formula & space group & system & theory & remark & result \\
\hline
Ni$_4$Sn$_5$Ge$_3$ & P-43m, No. 215 & [001] axis strained uniaxially by +1.6% & r²SCAN+SOC & doubtful & mean density of states in a window of roughly ±0.4 eV centred on E$_F$ 0.346 states/eV per atom \\
SrAgSCl & P4/nmm & - & DFT-r2SCAN & - & atomic volume 23.1 Å3/atom \\
Sc$_4$Au$_3$In & R-3m, No. 166 & - & r²SCAN+SOC & - & atomic volume 20.0 Å3/atom \\
TiNb$_2$Mo$_3$ & Cmmm, No. 65 & - & DFT-r2SCAN & - & λ$_{ep}$ 0.623; 300 K electron mean free path 6.285 nm \\
InSe3 & P1 & - & DFT (LDA) & - & ΔH$_f$ -0.24 eV per atom \\
MgHgZnSe3 & Cm & - & PET-OMAD-S (machine-learned potential) & - & atomic volume 25.6 Å3/atom \\
NaAlSTe & I2$_1$2$_1$2$_1$, No. 24 & - & DD-RSH-CAM & - & theoretical band-gap energy 4.07 eV \\
LiIrSe2 & R-3m, rhombohedral & -3% biaxial strain in the (11-20) plane & revPBE0 & - & theoretical band-gap energy 2.17 eV \\